VSiC2 (space group P3m1) was studied in DFT-PBEsol, where its compression modulus equals 216 GPa.
A neutral Sn-on-Te antisite in SnCdSeTe (space group R3m) (28-atom cell, from the pure elements) was studied in revPBE (remark: doubtful: it includes the strain energy of another functional's geometry), where its E_f equals 1.3 eV.
Within RPBE, the (010) surface of Ni2SiGe (space group Pmc21) (11.5 Å film) is found to have a density of states N(E) averaged over approximately E_F ± 0.2 eV of 0.501 states/eV per atom.
Within r²SCAN+rVV10, the (110) surface of tetragonal zircon BiVO4 (space group I41/amd) (5.2 Å film) (remark: doubtful: it includes the strain energy of another functional's geometry) is found to have a surface formation energy of 0.7 J m⁻².
Within DFT-PBE, the (010) face of ZrS2 (space group P21/c) (film 12.7 angstroms in thickness) is found to have an electron affinity (EA) of 3.4 eV.
Within DFT-r2SCAN, Y3Ni2PdAl3 (space group P-6) is found to have a density of states N(E) averaged over approximately E_F ± 0.4 eV of 0.654 states/eV per atom and a mixing enthalpy with respect to P-62m YNiAl and P-62m YPdAl of -10.87 meV atom⁻¹.
In experiments on Ni3Sn (P63/mmc), the formation enthalpy is -97.3 kJ/mol, or -0.252 eV/atom (298 K). Ni3Sn (space group P63/mmc) was studied in DFT-PBE (remark: doubtful: it includes the strain energy of another functional's geometry), where its heat of formation equals -0.1 eV per atom.
Within DFT-PBE, the (010) face of W2GeSi3 (space group Cmmm) (film 4.0 angstroms in thickness) (remark: doubtful: it includes the strain energy of another functional's geometry) is found to have a surface formation energy of 2.1 J m⁻².